HSE06 gives an InNiY2(110) slab (P4/mmm, No. 123) (7.2 Å film) a calculated bandgap of 0.00 eV. HSE06 predicts that the (110) surface of MgRh5Zn4 (P4/mmm) (6.4 Å film) has a calculated bandgap of 0.00 eV. SevenNet-0 (machine-learned potential) predicts that a cadmium-on-indium substitution (Cd_In) (site 1 of 3) in Au4BiIn7 (P-43m, No. 215) (1 in 14) has a ΔE_sub of -0.01 eV. HSE06 gives a Fe2MgSc3(101) slab (P4/mmm, No. 123) (11.9 Å film) (remark: doubtful) an electron work function of 3.32 eV. v2-sregTM predicts that Au5Zn2 (C2/c, No. 15) has a calculated bandgap of 0.00 eV. PBEsol predicts that a (001) thin film of Co2Sc3Zr2 (about 15 Å thick (on the ordered crystal's own axes), with Y for the outermost Sc) has a calculated bandgap of 0.00 eV. HISS gives CoRhSnZn (F-43m, No. 216) a calculated bandgap of 0.00 eV. PET-OMat-S (machine-learned potential) gives AuIn4Pd (P4/mmm, No. 123) a modulus of rigidity (Hill average) of 25.04 GPa, a VRH Young's modulus of 65.41 GPa, an elastic constant C11 of 88.54 GPa, an elastic constant C12 of 36.95 GPa, an elastic constant C13 of 42.48 GPa and an elastic constant C33 of 84.62 GPa. HSE06 gives a neutral vacant oxygen site (Va_O) in a sheet of AlClO (24-atom cell) an ionization potential of 8.62 eV. PBEsol predicts that AgBiYb (P63mc, No. 186) (remark: doubtful: the average over energy may be far from the value at the Fermi level itself, and can even change the other way) has a density of states within about 0.2 eV of the Fermi energy of 1.462 states/eV per atom. r²SCAN predicts that Bi2La2O4SeTe (Pm, No. 6) has a formation energy per atom of -2.17 eV atom⁻¹. r2SCAN+SOC predicts that BaPt4Si4 (I4/m) (remark: doubtful: it includes the strain energy of another functional's geometry) has a formation energy per atom of -0.85 eV atom⁻¹. MACE-MPA-0 (machine-learned potential) predicts that a neutral vacant tin site (Va_Sn) (site 1 of 3) in AuCu4Sn3 (Pmm2, No. 25) (32-atom cell, from the pure elements) has an energy of formation of 1.36 eV. PBEsol gives HgPSb (P3m1, No. 156) a calculated bandgap of 0.00 eV. PBEsol+D3(BJ) gives an AgAsO3(110) slab (C2/m, No. 12) (16.3 Å film) a CBM depth below vacuum of 5.55 eV. r²SCAN predicts that an Al2GaP3(110) slab (C2221, No. 20) (10.4 Å film) has a CBM depth below vacuum of 4.62 eV.